Simulation summary

[ωB97X-D3(BJ)] gaseous RuMeF2⁻, triplet, anion of: difluoro(methyl)ruthenium: distance between Ru and C = 2.022 angstrom, distance from central Ru to ligand F = 1.940 angstrom, smallest angle subtended at ruthenium by its carbon and fluorine neighbours = 94 deg, max. bond angle C-Ru-F = 99 deg, F–Ru–F angle = 167 deg
[r2SCAN+rVV10] wurtzite-type AlN with dysprosium substituted on 16.7% of the cation sites, zero stress, single Al40Dy8N48 SQS, homogeneous polarization switching via the nonpolar h-BN-like phase: mean anion shift relative to the cation sublattice = 1.158 angstrom, Z* of an anion averaged over its travel = -2.98 e
[HSE06 on r2SCAN geometries] gallium zinc oxide (amorphous, 1 Ga per 2 Zn), Ga atom (bonded to 4 O; 3.02 Å from the defect) at interstitial H (charge -1; as H on metal; nearest metals Zn at 1.6 Å, Zn at 1.7 Å, Zn at 2.9 Å, Ga at 3.0 Å and Zn at 3.2 Å) (remark: such values missed their lab check; a learned potential made the glass; usually not the lowest form at this charge): ⁷¹Ga C_Q = -24.1 MHz
[r2SCAN+rVV10] Ge(100)-(2×1), with one H on each dimer atom, etch step (*Ge)2(*GeH)GeF + HCl(g) → (*Ge)(*GeH)GeClF + *GeH (HCl breaking the Ge-Ge back bond), 1.28 nm² cell (remark: this method missed its lab check on barriers): forward barrier from the adsorbed state = 1.51 eV, barrier height relative to the separated reactants = 1.09 eV, reverse barrier = 1.27 eV, overall activation barrier ΔE‡ (largest uphill difference between any state and a subsequent one) = 1.51 eV
[r2SCAN+rVV10] clean Mo(110) surface after uptake of 4.8 Cl atoms/nm², removal of one surface atom as MoCl4(g), 0.84 nm² surface cell (remark: not checked against measurements; an upper bound): E_rem, lowest value among the sites found, any ligands sourced from the surface = 10.03 eV
[HSE06 on r2SCAN geometries] amorphous In-Ga oxide (In:Ga = 1:1), O atom (neighbours Ga at 1.85 Å (which has 4 O), Ga at 1.86 Å (3 O), In at 2.19 Å (5 O); 2.88 Å from the defect) at an O vacancy (charge +1; the missing O was bonded to 3 Ga; nearest metals Ga at 1.8 Å, Ga at 2.0 Å, Ga at 2.5 Å, In at 3.4 Å and Ga at 3.9 Å) (remark: a learned potential made the glass; it may ionize in a larger cell; this form is never the stable one in HSE06): local s spin magnetization inside the PAW sphere = 0.011 electrons, on-site p spin magnetisation within the PAW radius = 0.037 electrons
[r2SCAN+rVV10] clean Pt(111) surface after uptake of 22.5 H atoms/nm², 0.80 nm² surface cell (remark: a rebuilt layer, which a real surface needn't reach; r2SCAN+rVV10's magnetism here may be an artefact): number of cleaved back bonds in the supercell = 8
[RPBE//rev-vdW-DF2] reaction Ru(dmbd)(CO)2* → Ru(dmbd)(CO)* + CO* on Ru(0001), dmbd: 2,3-dimethylbutadiene: forward barrier Ea,fwd, referenced to the adsorbed reactant = 0.04 eV
[B2GP-PLYP-D3(BJ)//ωB97X-D3(BJ)] gas-phase dissociative electron attachment e⁻ + Ge(OMe)2 → Ge(OMe) + OCH3⁻ (remark: not checked against measurements): thermochemical threshold at 0 K = 2.50 eV
[r2SCAN ΔSCF on r2SCAN+rVV10 geometries] clean TiN(100), surface Ti atom (bonded to 5 N, and to O of the adsorbate; 0.1 Å below the adsorbate-free surface's top heavy atom; one of 2 alike) beside reacted CF3COOH (split into C2F3O2 (on Ti) and H (on N)), coverage = 0.86/nm2 (remark: its lab check passed, but had no case like this; its calibration, in a metal, may not carry over; other products may be lower): binding energy of the Ti 2p3/2 photoemission line (zero at the Fermi level, calibrated using one measured line) = 454.95 eV
[ωB97M-V//ωB97X-D3(BJ)] the gas-phase dissociative electron attachment e⁻ + SnHEt2 → SnEt2 + H⁻ (remark: not checked against measurements): thermochemical threshold at 0 K = 1.23 eV
[PBE0-D3(BJ)//ωB97X-D3(BJ)] gaseous ReO(OH)⁺, quartet, cation of: hydroxooxorhenium (remark: the doublet is spin-contaminated, so the true gap may differ much): ΔE_elec (doublet − quartet) = 0.56 eV
[HSE06 on r2SCAN geometries] amorphous In-Ga-Zn-O (In:Ga:Zn = 1:4:1), O atom (bonded to 1 In and 2 Ga; 2.41 Å from the defect) at interstitial H (charge +1; as a hydroxyl; nearest metals Ga at 2.5 Å, In at 2.7 Å, Ga at 2.8 Å, In at 3.1 Å and Ga at 3.2 Å) (remark: such values missed their lab check; a learned potential made the glass): C_Q (e²qQ/h) of ¹⁷O = 3.96 MHz
[HSE06 ΔSCF] Al2O3 on (0001) GaN, O atom (bonded to 3 Al at 1.77 to 1.91 Å; 2.4 Å from the defect's centre; 2.8 Å into the amorphous Al2O3 from the interface at the Ga face (0001) of GaN) at an O vacancy (charge 0; 0.8 Å into the amorphous Al2O3 from the interface at the Ga face (0001) of GaN) in a stack (remark: atoms' shifts narrowly missed their lab check; one small model of the interface; the glass has partly ordered): O 1s binding energy shift relative to the average inside the defect-free amorphous Al2O3 = -0.72 eV
[HSE06 on r2SCAN geometries] amorphous In-Ga-Zn oxide (In:Ga:Zn = 2:1:3), O atom (bonded to 3 In and 1 Zn; 2.73 Å from the defect) at an O vacancy holding one H (charge -1; as H on metal; the missing O was bonded to 2 In and 1 Zn; nearest metals Zn at 1.8 Å, In at 2.1 Å, In at 2.3 Å, In at 3.3 Å and In at 3.4 Å) (remark: such values missed their lab check; a learned potential made the glass; metals trap two of the electrons, and in HSE06 such forms are almost never as stable as charge +1; includes a lasting rearrangement of the glass): C_Q (e²qQ/h) of ¹⁷O = 1.96 MHz
[RPBE//rev-vdW-DF2] elementary step NH3* + Cl* → NH2* + HCl* on Al/Ir-terminated IrAl(110) (remark: not checked against measurements): reaction energy with each species adsorbed separately = 1.03 eV
[ωB97M-V//r2SCAN+rVV10] amorphous Si3N4 with 4.3 NH2 and 4.3 NH per nm², reaction N-H* + HfCp(NMe2)3 → N-Hf(C5H5)(NMe2)2* + HNMe2 (HfCp(NMe2)3 = (cyclopentadienyl)tris(dimethylamido)hafnium) at a full inhibitor layer of butanal (bound by butanal → C4H8O*; 0.9 per nm²), 1.16 nm² cell (remark: not checked against measurements; its edge-sharing tetrahedra may be unusually reactive; one patch of a glass that a learned potential made; the slab has a lower form): TS energy relative to separated reactants = -0.49 eV, activation energy Ea referenced to the adsorbed state = 0.88 eV, ΔETS = ETS(with inhibitor) − ETS(without inhibitor), best site on each surface = 0.05 eV, energy of the adsorbed products relative to the separated reactants = -1.26 eV, overall reaction energy, separated reactants to separated products = -0.87 eV
[r2SCAN-D4//ωB97X-D3(BJ)] gas-phase dissociative ionization e⁻ + TaCl2(OEt) → TaCl(OEt)⁺ + Cl + 2 e⁻ (remark: not checked against measurements; a ground state's spin is unsure): thermochemical threshold at 0 K = 11.79 eV
[PBEsol] uncharged 180° domain wall in an NbOI2-type monolayer of NbOI2, started within a pair of chains, two walls per 2 cells (remark: not checked against measurements; the wall may be at a saddle, and functionals differ widely): σDW (negative if stripe domains are more stable) = 0.05 meV/Å, ratio of the peak polar displacement between domain walls to that of the monodomain layer = 0.87
[HSE06-D3(BJ)//r2SCAN+rVV10] clean Ge0.875Sn0.125(001)-(2×1), coherently strained to the Ge lattice constant (−1.9%), reaction Si2H6(g) → Si2H5* + H* (dissociative adsorption) at the two atoms of one dimer (bare Ge and bare Ge), 2.56 nm² surface cell (remark: r2SCAN+rVV10 missed its lab check on barriers; one random arrangement of the alloy): Ea (relative to the adsorbed state) = 0.61 eV, transition state energy with respect to the isolated reactants = -0.13 eV, reverse barrier = 1.77 eV, Ea,overall (largest energy increase from any state to a later one) = 0.61 eV
[HSE06 on r2SCAN geometries] amorphous-phase InGaZnO4, Zn atom (bonded to 4 O; 3.37 Å from the defect) at an O vacancy (charge 0; the missing O was bonded to 1 In and 2 Ga; nearest metals Ga at 1.6 Å, Ga at 1.8 Å, In at 2.3 Å, Zn at 2.9 Å and Zn at 3.0 Å) (remark: such values missed their lab check; a learned potential made the glass; the sign means little, as η is near 1): ⁶⁷Zn NQCC (C_Q) = -31.1 MHz
[HISS + transition-state theory with r2SCAN prefactors] an O vacancy in amorphous In-Zn oxide (In:Zn = 1:2), 156-atom sample no. 7 (remark: a learned potential made the glass; not checked against measurements; the highest saddle's energy is only estimated): Ea(D) of the defect (q = +2, 100–400 °C) = 1.23 eV, log10 of the frequency factor D0 for diffusion in cm²/s, charge +2, 100–400 °C = -1.6
[r2SCAN+rVV10] wurtzite-type GaN with calcium substituted on 25% and silicon on 25% of the cation sites, cell relaxed to zero stress, single Ga24Ca12Si12N48 SQS, lowest-energy polarization inversion path found with no imposed uniformity, 48 f.u. (remark: not checked against measurements): polarization switching barrier = 57.9 meV per formula unit
[ωB97M-V//ωB97X-D3(BJ)] gaseous Re(NMe2), name: (dimethylamido)rhenium: Re 6s character of the orbital vacated on vertical ionization = 78 %, Re 5d character of the orbital vacated on vertical ionization = 19 %, r_rms of the orbital vacated on vertical ionisation = 1.8 angstrom
[r²SCAN] amorphous In-Ga-Zn-O (In:Ga:Zn = 2:1:1), O atom (bonded to 3 In and 1 Zn; 3.69 Å from the defect) at an O vacancy holding one H (charge -1; as H on metal; the missing O was bonded to 1 In and 2 Ga; nearest metals Ga at 1.9 Å, In at 2.0 Å, Ga at 2.7 Å, Zn at 3.1 Å and Zn at 3.3 Å) (remark: such values missed their lab check; a learned potential made the glass; it may ionize in a larger cell; metals trap two of the electrons, and in HSE06 such forms are almost never as stable as charge +1): C_Q (e²qQ/h) of ¹⁷O = 2.77 MHz, quadrupolar asymmetry parameter ηQ = 0.54
[LAK] ordered Mg0.5Zn0.5Ag (Fm-3m), r2SCAN-optimized geometry: average Fermi velocity = 14.5 ×10⁵ m/s
[scalar-relativistic ωB97M-V] Ne–Ag pair (neutral atoms, isolated), ΔE = E_pair − ΣE_atom, lowest electronic state identified (remark: not checked against measurements): pair interaction energy at an interatomic distance of 1.8 Å = 2.449 eV, pair interaction energy at an interatomic distance of 2 Å = 1.121 eV, pair interaction energy at an interatomic distance of 2.2 Å = 0.532 eV, pair interaction energy at an interatomic distance of 2.4 Å = 0.259 eV, pair interaction energy at an interatomic distance of 2.6 Å = 0.127 eV, pair interaction energy at an interatomic distance of 2.8 Å = 0.061 eV
[HSE06] zinc-blende Si0.5Ge0.5, complex formed by the fluorine interstitial and a vacant germanium site, ordered compound, not a random alloy, M_tot(q = +1) = 0 μB, M_tot(q = 0) = 1 μB (remark: the same atoms are lower as another defect; one charge is never the lowest (negative U)): (+1/0) level relative to the valence band maximum = 0.13 eV, (+1/0) level's depth below the conduction band minimum = 0.96 eV
[ωB97M-V//r2SCAN+rVV10] InF3(01-12) facet, reaction In(HCOO)3* → In vacancy + In(HCOO)3(g) at a top In atom (originally bonded to 6 F), 1.17 nm² surface cell (remark: not checked against measurements; a state may be metastable): desorption energy of the etching product = 4.17 eV
[r2SCAN-D4/SMD//B3LYP-D4] wet-etch step in which aqueous H3O⁺ hydrolyzes the Si-C bond of a Si(OH)3-C(SiH3)3 cluster representing SiC or SiCO, 3 added explicit waters, c(etchant) = 1 mol/L, direct no-adduct path instead of the lowest path located (remark: this method missed its lab check; probably too high, as the hydronium must stay beside the bond): activation free energy at 25 °C (largest rise from the reactants or any earlier minimum) = 165.2 kJ/mol
[RPBE//rev-vdW-DF2] decomposition of adsorbed Rh(CH2CHCH2)(CH2CHCH) to adsorbed Rh(CH2CHCH2) and adsorbed CH2CHCH on the Rh(111) surface (remark: this method puts whole depositions too far uphill): reaction energy with each species adsorbed separately = 0.10 eV
[PBEsol] rhombohedral LaAlO3 (R-3c), Cu migration by the interstitial mechanism, path: the lowest for long-range travel, charge +2 (remark: rough, as the host's stress is far from linear; the supercell may bias an open shell's anisotropy; depends on the cell's size; not checked against measurements): rate of change of the diffusion barrier with equibiaxial tensile strain in the (001) plane = -236 meV/%, lowest (signed) strain coefficient of the migration energy among orientations, under uniaxial tension along [100] = -361 meV/%, upper limit over orientations of the slope of hopping barrier versus tensile strain, uniaxial loading along [100] = 135 meV/%